Calculated properties

r²SCAN+rVV10 gives La2CuGaSb in P4/mmm a mean atomic volume of 28 A^3/atom.
hybrid DFT (HSE06) predicts that AgCuCdSiSe4 in I-4 (+2.4% uniaxial strain along [110]) has a mean atomic volume of 24 A^3/atom.